DFT results

Sc2AlN3 (space group Immm), Ti substituting for Sc, 1 in 10 by GGA-PBEsol → computed largest spacing between adjacent energy levels near the Fermi level 0.266 eV, computed HOMO-LUMO energy gap ΔEHL 0.000 eV
indium nitride, (10-10)-oriented surface, thickness t = 9.3 Å by RPBE → conduction band minimum below the vacuum level 4.4 eV; vs expt.: InN (P63mc): electron affinity 5.8 eV (approximate)
ordered Mo0.5W0.5Si2 (space group Cmmm), (100)-oriented surface, thickness t = 9.0 Å by LDA (VWN) (remark: doubtful: it includes the strain energy of another functional's geometry) → specific surface energy 2.6 J/m2
BiSbTe3 (space group Cm), 2D form, 2-layer slab by PBE+D3(BJ) → ionization potential (IP) 4.8 eV
ordered Ga0.8Al0.2As (space group R3m), neutral gallium vacancy (site 4 of 4), supercell of 40 atoms by r²SCAN → computed largest spacing between adjacent energy levels near the Fermi level 0.837 eV, computed HOMO-LUMO energy gap ΔEHL 0.000 eV; vs expt.: Ga0.8Al0.2As (alloy, F-43m): band gap 1.76 eV (film, low temperature, -400 mV bias, photocurrent onset)
CuO (space group P42/mmc), (101) surface, 5.1 Å film by r²SCAN → work function φ 5.7 eV; vs expt.: CuO (C2/c): work function 5.34 eV (photoelectric threshold of semiconductor, surface possibly not fully clean)
SnPbSc2O6 (space group R3), neutral scandium vacancy (site 2 of 2), supercell of 30 atoms by GGA-PBEsol → net spin magnetic moment per cell 0.924 Bohr magnetons, maximum spin magnetic moment on a single atom 0.097 Bohr magnetons
FePd (space group R-3m) by GGA-PBE → density of states N(E) averaged over approximately EF ± 0.2 eV 0.922 states/eV per atom, mean magnitude of the group velocity on the Fermi surface 3.719 10⁵ m/s, spin polarization near the Fermi level -68.79 %, isotropic shear modulus μ (Hill approximation) 63.92 GPa, Young's modulus (Voigt–Reuss–Hill average) 169.8 GPa, elastic tensor component C11 255.6 GPa
cubic gallium nitride, (110)-oriented surface, thickness t = 20.7 Å by Tersoff (force field) → specific surface energy 2.0 J/m2
Al6Zn (space group R-3m), gallium atom occupying an aluminum lattice site (site 1 of 3), 1/24 substitution by LDA → density of states N(E) averaged over approximately EF ± 0.4 eV 0.358 states/eV per atom
SnNiAuIn (space group P3m1) by PET-OMat-S (machine-learned potential) → bulk elastic modulus 86 GPa
zircon (ZrSiO4), neutral oxygen vacancy, 36-atom supercell, elemental reference states by MACE-MPA-0 (machine-learned potential) → formation energy 5.3 eV
MnP-type nickel monosilicide (space group Pnma), iron atom occupying a nickel lattice site, 1/16 substitution by GGA-PBE → unit cell dimension a 5.207 Å, cell length b 3.298 Å, lattice constant c 5.686 Å, mean dopant–neighbour distance over the 10 closest atoms 2.477 Å, per-atom volume change ΔV/V0 -0.099 %
SrBa2Na3P3 (space group Amm2) by GGA-PBEsol → formation enthalpy -0.8 eV per atom
titanium nitride, oxygen atom occupying a nitrogen lattice site, 1/16 substitution by GGA-PBEsol → ΔE_sub -1.6 eV
Pd2GeSi (space group Pmn21) by PET-OMAD-S (machine-learned potential) → atomic volume 15 Å³ per atom
Rh2WTi (space group P4/mmm) by revPBE → density of states N(E) averaged over approximately EF ± 0.4 eV 0.904 states/eV per atom
ZrTiSe4 (space group P2/m), sheet, 3 layers by LDA (VWN) → computed electronic band gap 0.0 eV
WSSe (space group P-6m2), tellurium atom occupying a selenium lattice site (site 2 of 2), 1/16 substitution by LDA (remark: doubtful: it includes the strain energy of another functional's geometry) → ΔE_sub 1.0 eV
CoIrYSi2 (space group I-4m2) by GGA-PBE → atomic volume 16 Å³ per atom
GST124 (space group R-3m), neutral native tellurium interstitial, 28-atom supercell, elemental reference states by GGA-PBEsol → formation energy 1.9 eV
Ta3Nb2C5 (space group Immm), (010) surface, 8.9 Å film by PET-OMat-S (machine-learned potential) → specific surface energy 1.1 J/m2
ordered AlSe0.5S0.5, 2D form by LDA → conduction band minimum below the vacuum level 4.1 eV
stishovite (silica) (space group P4_2/mnm), (110)-oriented surface, thickness t = 5.9 Å by LDA → ionization potential (IP) 8.4 eV; vs expt.: SiO2 (amorphous): ionisation energy 9.4 eV